- vacuum-separated HfO$_{2}$ ($\bar{1}$01) slab containing 8 cation layers and constructed from the monoclinic structure (space group P21/c), with 2 H2O taken up on each face per 35 Å² cell: r2SCAN on r2SCAN+rVV10 geometries (remark: not checked against measurements) E$_{rel}$ w.r.t. monoclinic P21/c bulk and H$_{2}$O(g) at 0 K 33.2 meV per cation
- slab model of the tetragonal ZrO$_{2}$ (110) surface (P42/nmc, free-standing, 6 cation layers), indexed on a 3.6 × 3.6 × 5.2 Å cell, with 1 H2O taken up on each face per 26 Å² cell: r2SCAN on r2SCAN+rVV10 geometries (remark: not checked against measurements; it may have no barrier to the lower form; only metastable) E$_{rel}$ w.r.t. monoclinic P21/c bulk and H$_{2}$O(g) at 0 K 296.4 meV per cation